DD-r2SCAN predicts that a N antisite on the B site in zinc-blende BN (net magnetization 1 μB (q = -1), 0 μB (q = -2), metastable geometry for q = -1) (remark: such barriers missed their lab check, and real ones can be far lower) has a classical capture barrier from the configuration-coordinate curves (electron capture at charge -1) of 0.08 eV and a Marcus capture barrier (electron capture at charge -1) of 0.14 eV.
HSE06 gives a complex of an O atom occupying a C lattice site and H at an interstitial site in 4H-SiC (C k-site, spin moment 0 μB at q = +1, 1 μB at q = 0, not the ground-state structure at q = +1 but a metastable one) (remark: the carrier changes its orbital on the way; from an extrapolated curve; such barriers missed their lab check, and real ones can be far lower) a classical capture barrier from the configuration-coordinate curves (electron capture at charge +1) of 0.03 eV and a Marcus capture barrier (electron capture at charge +1) of 0.02 eV.
HSE06 gives a complex of a Mg atom occupying a Ga lattice site and a Ga vacancy defect in beta-Ga₂O₃ (on two Ga sites with 4 and 6 O neighbours (mean bond lengths 1.84 and 2.00 Å, respectively), total moment 1 μB at q = +1 and 2 μB at q = 0, metastable geometry at q = +1 and 0) (remark: the same atoms are lower as another defect; may be a broken-symmetry spin state; one charge is never the lowest (negative U); the pair isn't bound at some charges; the carrier changes its orbital on the way; the host also self-traps holes; from an extrapolated curve; such barriers missed their lab check, and real ones can be far lower) a classical capture barrier from the configuration-coordinate curves (hole capture at charge 0) of 0.00 eV.
r2SCAN predicts that a P atom occupying an Al lattice site in wurtzite AlN (net magnetization 0 μB (q = 0), 1 μB (q = -1)) (remark: one charge is never the lowest (negative U); such barriers missed their lab check, and real ones can be far lower) has a classical capture barrier from the configuration-coordinate curves (electron capture at charge 0) of 0.23 eV.
r2SCAN predicts that a Zn atom occupying a Cu lattice site in cuprite (Cu₂O) (net magnetization 0 μB (q = +1), 1 μB (q = 0)) (remark: one vibration describes it poorly; such barriers missed their lab check, and real ones can be far lower) has a classical capture barrier from the configuration-coordinate curves (hole capture at charge 0) of 0.35 eV and a Marcus capture barrier (hole capture at charge 0) of 0.18 eV.
DD-r2SCAN gives an Ir atom occupying an In lattice site in cubic In₂O₃ (In site with 6 O ligands, mean bond length 2.18 Å, net spin moment 2 μB when the charge is +2 and 1 μB when it is +1) (remark: the host also self-traps holes; from an extrapolated curve; such barriers missed their lab check, and real ones can be far lower) a classical capture barrier from the configuration-coordinate curves (hole capture at charge +1) of 0.29 eV.
DD-r2SCAN predicts that a complex of a P atom occupying a Si lattice site and H at an interstitial site in α-quartz SiO₂ (net magnetization 1 μB (q = +1), 0 μB (q = 0), metastable geometry for q = +1) (remark: one charge is never the lowest (negative U); one vibration describes it poorly; from an extrapolated curve; such barriers missed their lab check, and real ones can be far lower) has a classical capture barrier from the configuration-coordinate curves (hole capture at charge 0) of 0.35 eV.
r2SCAN predicts that a complex of a substitutional Te impurity and a substitutional Te impurity in diamond cubic Si (Fd3̄m) (net magnetization 1 μB (q = +1), 0 μB (q = 0)) (remark: depends on the cell's size; such barriers missed their lab check, and real ones can be far lower) has a classical capture barrier from the configuration-coordinate curves (electron capture at charge +1) of 0.08 eV and a Marcus capture barrier (electron capture at charge +1) of 0.06 eV.
HSE06 gives a complex of a F atom occupying an O lattice site and an O vacancy defect in α-Al₂O₃ (R3̄c) (net magnetization 0 μB (q = +3), 1 μB (q = +2), metastable geometry for q = +3) (remark: the pair isn't bound at some charges; such barriers missed their lab check, and real ones can be far lower) a classical capture barrier from the configuration-coordinate curves (electron capture at charge +3) of 2.28 eV, a Marcus capture barrier (electron capture at charge +3) of 1.93 eV, a classical capture barrier from the configuration-coordinate curves (hole capture at charge +2) of 0.38 eV and a Marcus capture barrier (hole capture at charge +2) of 0.34 eV.
DD-r2SCAN predicts that a Hg atom occupying a Ti lattice site in rutile TiO₂ (P4₂/mnm) (net magnetization 1 μB (q = +1), 0 μB (q = 0)) (remark: one charge is never the lowest (negative U); depends on the cell's size; such barriers missed their lab check, and real ones can be far lower) has a classical capture barrier from the configuration-coordinate curves (electron capture at charge +1) of 0.80 eV and a Marcus capture barrier (electron capture at charge +1) of 0.79 eV.
r2SCAN gives interstitial Te in zinc-blende CdTe (F4̄3m) (net magnetization 1 μB (q = +1), 0 μB (q = 0)) (remark: such barriers missed their lab check, and real ones can be far lower) a classical capture barrier from the configuration-coordinate curves (electron capture at charge +1) of 1.32 eV, a Marcus capture barrier (electron capture at charge +1) of 0.69 eV, a classical capture barrier from the configuration-coordinate curves (hole capture at charge 0) of 0.00 eV and a Marcus capture barrier (hole capture at charge 0) of 0.01 eV.
r2SCAN gives a complex of an Al atom occupying a Ga lattice site and a Ga vacancy defect in InGaZnO₄ (P2/m) (ordered cation arrangement, net magnetization 1 μB (q = -2), 0 μB (q = -3), local-minimum rather than ground-state structure for q = -3) (remark: the carrier changes its orbital on the way; such barriers missed their lab check, and real ones can be far lower) a classical capture barrier from the configuration-coordinate curves (electron capture at charge -2) of 0.00 eV.
HISS predicts that a Ga atom occupying a Zr lattice site in m-ZrO₂ (net magnetization 2 μB (q = +1), 1 μB (q = 0), metastable geometry for q = +1) (remark: the same atoms are lower as another defect; the host also self-traps holes; from an extrapolated curve; such barriers missed their lab check, and real ones can be far lower) has a classical capture barrier from the configuration-coordinate curves (hole capture at charge 0) of 0.03 eV and a Marcus capture barrier (hole capture at charge 0) of 0.04 eV.
HSE06 predicts that a complex of a Se atom occupying an As lattice site and an As vacancy defect in zinc-blende GaAs (F4̄3m) (net magnetization 0 μB (q = 0), 1 μB (q = -1)) (remark: one charge is never the lowest (negative U); the same atoms are lower as another defect; it has rearranged away from the named sites; one vibration describes it poorly; such barriers missed their lab check, and real ones can be far lower) has a classical capture barrier from the configuration-coordinate curves (electron capture at charge 0) of 0.13 eV, a Marcus capture barrier (electron capture at charge 0) of 0.01 eV and a Marcus capture barrier (hole capture at charge -1) of 0.02 eV.
HSE06 gives Ga on Hf's site next to a vacancy of O in HfZrO4 (Pc) (on the O site with 2 Hf + 1 Zr neighbours at a mean 2.11 Å, net spin 1 μB at charge -2 and 0 μB at charge -3) (remark: it has rearranged away from the named sites; such barriers missed their lab check, and real ones can be far lower) a classical capture barrier from the configuration-coordinate curves (electron capture at charge -2) of 0.04 eV and a Marcus capture barrier (electron capture at charge -2) of 0.05 eV.
HSE06 gives a complex of a P atom occupying a N lattice site and F at an interstitial site in wurtzite GaN (net magnetization 1 μB (q = 0), 0 μB (q = -1)) (remark: one charge is never the lowest (negative U); from an extrapolated curve; such barriers missed their lab check, and real ones can be far lower) a classical capture barrier from the configuration-coordinate curves (hole capture at charge -1) of 0.14 eV.